Calculated properties

HSE06 gives the point defect Cl_{F} (site 1 of 2) in Cd4 F6 O1 [P4_2/nmc] (1 of 24 replaced) a calculated widest gap near the Fermi level of 3.674 eV and a calculated gap between filled and empty levels of 3.674 eV.

LDA predicts that Ag5 F6 [C2/m] has a density of states within about 0.4 eV of the Fermi level of 0.486 states/eV per atom.

HSE12 predicts that the point defect Lu_{Y} (site 2 of 2) in Se5 Sr1 Y4 [R-3m] (6.25% Lu-doped) has a density of states within about 0.4 eV of the Fermi level of 0.322 states/eV per atom.

r²SCAN gives Ba1 Pd1 Zn2 [R3m] a formation energy of -0.46 eV/atom.

PBEsol predicts that Ag1 Ca1 F3 [R3c] has an elastic constant C33 of 56.09 GPa, an elastic constant C44 of 20.83 GPa, a Poisson's ratio (Hill average) of 0.377, a longitudinal speed of sound in a polycrystal of 4.338 km/s, a transverse speed of sound in a polycrystal of 1.929 km/s and an elastic Debye temperature of 260.6 K.

r²SCAN predicts that Bi1 Sc2 Sn3 [I4_1/amd] has a lattice constant a of 4.314 Å and a lattice constant c of 31.79 Å.

HSE06 gives CsPbInCl6 [P312] a calculated widest gap near the Fermi level of 4.590 eV and a calculated gap between filled and empty levels of 4.590 eV.

mBEEF predicts that an Ag1 In1 Te3 Zr1(010) slab [P2_1/m] (thickness t = 4.1 Å) has an ionization potential of 5.64 eV.

r2SCAN+rVV10 predicts that Bi3GaS3Te3 [Pm] has a formation energy of -0.37 eV/atom.

HSE06 gives the point defect Mn_{Mo} in Mo1 Nb3 [Fm-3m] (1 of 8 replaced) a substitution energy of 1.99 eV.

HSE06 gives ordered Cs0.5Rb0.5AgS0.5Se0.5 [Pm] an electron effective mass of 0.46 m_e.

PBEsol gives the neutral point defect V_{P} (site 1 of 4) in ordered In0.625Ga0.375P0.5As0.5 [R3m] (48-atom supercell) (remark: doubtful: the moment doesn't fit the electron count, so bands are partly filled on this k-mesh) a calculated gap between filled and empty levels of 0.000 eV.

PET-OMat-S+D3(BJ) (machine-learned potential) gives Hg4Zn4SeSTe6 [P1] a bulk modulus of 45 GPa.

SOGGA gives the neutral point defect Ca_{Zr} in As4 Ca1 Y2 Zr1 [P2/m] (32-atom supercell, elemental reference states) (remark: doubtful: it includes the strain energy of another functional's geometry) a formation energy of 0.75 eV.

WC gives Ga5 Nb1 Se9 [P1] (distant dopant pair) (remark: doubtful: it includes the strain energy of another functional's geometry) an interaction energy of the pair (negative for attraction) of -0.036 eV.

PBEsol gives Co1 Mn1 [Pm-3m] a reflectance at 589 nm of 60.83 %, a refractive index at 589 nm of 4.157, an extinction coefficient at 589 nm of 3.981, a refractive index at 193 nm of 0.868 and an extinction coefficient at 193 nm of 1.829.

GLLB-SC predicts that an ordered Sn0.5Ge0.5Se0.5Te0.5(11-20) slab [R3m] (thickness t = 4.2 Å) has a calculated smallest direct gap of 2.160 eV.

r²SCAN gives Ag1 Al1 Cd2 S4 [I-42m] a formation energy of -0.88 eV/atom.

PBEsol predicts that the (001) surface of TiNbAu [P4/nmm] (9.2 Å film) has a work function of 4.71 eV.

rVV10 gives a freestanding sheet of Hf1 S2 Se2 Ta1 [C2/m] (1L) a cleavage energy of 0.43 J/m2.

r2SCAN+D3(BJ) gives Cu2CdGeSSe3 [Cm] a calculated band gap of 0.36 eV.

HSE06 predicts that an Ag1 C2 Na1(110) slab [P4/mmm] (thickness t = 13.1 Å) has a calculated smallest direct gap of 3.003 eV.

r²SCAN predicts that the neutral point defect Mo_{W} in ordered Ta3W0.5Mo0.5 [I4/mmm] (32-atom supercell) has a density of states within about 0.4 eV of the Fermi level of 1.047 states/eV per atom.

HSE06+D3 gives a sheet of In5GaSe3S3 [Cm] (2 layers) a mean distance to the nearest neighbour of 2.519 Å, a height between the outermost atoms of 13.87 Å and a mean spacing of the layers of 8.461 Å.